Compound  Space group  System  Method  Vibrational energy ħω of I in the fixed host (lowest of three modes) [meV]  Vibrational energy ħω of I in the fixed host (middle of three modes) [meV]  Vibrational energy ħω of I in the fixed host (highest of three modes) [meV]
titanium silicide (TiSi₂)  Cmcm  iodine trapped by the titanium vacancy, I adjacent to 10 Si and 3 Ti, one Si_Ti antisite formed by Si vacating its own site  r2SCAN  17  20  21